DFT results

| Crystal | System | Functional | Remark | Binding energy Eb of the carbon 1s level with respect to the vacuum level of the surface without adsorbates (calibrated to one measured line) [eV] |
|---|---|---|---|---|
| clean m-HfO2(001) | C atom (bonded to H and 2 C; one of 3 alike) of intact adsorbed pyridine, areal coverage of 0.95 per square nanometer | r2SCAN ΔSCF on r2SCAN+rVV10 geometries | its lab check passed, but had no case like this; the surface is metastable, as it has a lower form; a bond of the surface opens | 291.14 |